{"compound": "SrAgSF", "space_group": "P4/nmm", "method": "r2SCAN", "formation energy per atom [eV/atom]": -2.27}
{"compound": "CdSc2S4", "space_group": "Fd-3m", "method": "r²SCAN+rVV10", "formation energy per atom [eV/atom]": -1.83}
{"compound": "Zr3Al3Si4", "space_group": "Cmmm", "method": "r2SCAN", "formation energy per atom [eV/atom]": -0.58}
{"compound": "defect chalcopyrite ZnAl2Te4", "method": "r2SCAN", "formation energy per atom [eV/atom]": -0.58}
{"compound": "ScTaN2", "space_group": "P63/mmc, no. 194", "method": "r2SCAN", "formation energy per atom [eV/atom]": -1.87}
{"compound": "Zn2GaSe3Br", "space_group": "P1, no. 1", "method": "r²SCAN+rVV10", "formation energy per atom [eV/atom]": -0.81}
{"compound": "ThAlGeSi", "space_group": "P-3m1, no. 164", "method": "r2SCAN", "formation energy per atom [eV/atom]": -0.52}
{"compound": "Ni5S8", "space_group": "R-3m", "method": "PBE", "formation energy per atom [eV/atom]": -0.22}
{"compound": "Gd2Pt6Cu2B", "space_group": "Amm2, no. 38", "method": "r2SCAN", "formation energy per atom [eV/atom]": -0.80}
{"compound": "Ac3PtGe2", "space_group": "Pnma, no. 62", "method": "r2SCAN", "formation energy per atom [eV/atom]": -0.95}
{"compound": "β-BaCu4S3", "method": "r2SCAN", "formation energy per atom [eV/atom]": -0.79}
{"compound": "UO2Br2", "space_group": "Cmce, no. 64", "experimental value": "UO2Br2 (phase not stated): formation enthalpy = -276.6 kcal/mol (298 K)", "method": "r²SCAN+rVV10", "formation energy per atom [eV/atom]": -2.25}
{"compound": "PdSeO4", "space_group": "C2/c, no. 15", "method": "r2SCAN", "formation energy per atom [eV/atom]": -0.55}
{"compound": "CsRaPt4", "space_group": "F-43m", "method": "r²SCAN+rVV10", "formation energy per atom [eV/atom]": -0.40}
{"compound": "CsBaAs", "space_group": "P4/nmm, no. 129", "method": "r²SCAN+rVV10", "formation energy per atom [eV/atom]": -0.97}
{"compound": "AcPt", "space_group": "Pm-3m, no. 221", "method": "PBE", "formation energy per atom [eV/atom]": -0.99}
{"compound": "YOI", "space_group": "P4/nmm, no. 129", "method": "r²SCAN+D4", "formation energy per atom [eV/atom]": -3.04}
{"compound": "BaMg2Ag3", "space_group": "I4/mmm, no. 139", "method": "r2SCAN", "formation energy per atom [eV/atom]": -0.09}
{"compound": "Ti2InN", "space_group": "P63/mmc", "method": "r²SCAN+rVV10", "formation energy per atom [eV/atom]": -1.26}
{"compound": "Ca2IrIn", "space_group": "Fm-3m, no. 225", "method": "PBE", "formation energy per atom [eV/atom]": -0.23}
{"compound": "W2O5Cl2", "space_group": "C2/m, no. 12", "method": "r²SCAN+D4", "formation energy per atom [eV/atom]": -1.98}
{"compound": "Ba3Nb8O13", "space_group": "Cmmm", "method": "r²SCAN+rVV10", "formation energy per atom [eV/atom]": -2.75}
{"compound": "Rh3Te2", "space_group": "Cmcm, no. 63", "method": "r2SCAN", "formation energy per atom [eV/atom]": -0.28}
{"compound": "Mg2PoTe", "space_group": "P3m1, no. 156", "method": "r²SCAN+rVV10", "formation energy per atom [eV/atom]": -0.88}